{"formula": "Pt/Rh(111) with an interlayer of Ni (150 °C)", "xc": "RPBE", "lowest energy of exchange with the subsurface layer [eV]": 0.44}